Calculated properties

| Crystal | Symmetry | System | Method | Remark | Energy of substitution [eV] |
|---|---|---|---|---|---|
| intermetallic PtAg3 | Pm-3m | aluminum replacing silver (AlAg), 1 in 24 | HSE06 | - | -1.9 |
| cesium aluminum telluride CsAlTe2 | C2/c | selenium replacing tellurium (SeTe), 1 in 24 | HSE06 | - | -0.7 |
| Cd2Zn4S3Te3 | P3m1 | Hg substituting for Cd (next to 3 S and 1 Te), 1 in 8 | PBEsol | - | 0.8 |
| titanium indium bismuth nitride Ti4InBiN2 | P-6m2 | phosphorus replacing nitrogen (PN), 1 in 8 | vdW-DF3-opt2 | doubtful: it includes the strain energy of another functional's geometry | 2.1 |
| barium copper phosphide BaCu8P4 | P-1 | gold replacing copper (AuCu) (11-fold site), 1 in 16 | PBEsol | - | 0.6 |
| Nb2CSi | P63/mmc | hafnium replacing niobium (HfNb), 1 in 16 | HSE06 | - | -0.2 |
| W3TaS4Se4 | Pmm2 | antimony replacing selenium (SbSe) (next to 3 W), 1 in 8 | LAK | doubtful: it includes the strain energy of another functional's geometry | 2.3 |
| K2NiF4-type Ca2SiO4 | I4/mmm | Pt substituting for Ca, 1 in 10 | PBEsol | - | 8.9 |